{"compound": "monoclinic HfO2", "space_group": "P21/c", "system": "Fe interstitial (Fe_i), defect charge +2, spin magnetic moment 2 μB", "method": "r²SCAN", "separation between the iron atom and each of its 2 nearest oxygen atoms [Å]": 1.87, "Fe–O stretching force constant for the 2 nearest O neighbors [eV/Å²]": 11.7, "3rd to 4th shortest Fe–O interatomic distance [Å]": 1.90, "k_stretch(Fe–O) for the 3rd–4th nearest O [eV/Å²]": 10.4, "separation between the iron atom and each of its 2 nearest hafnium atoms [Å]": 2.51, "Fe–Hf stretching force constant for the 2 nearest Hf neighbors [eV/Å²]": 7.3}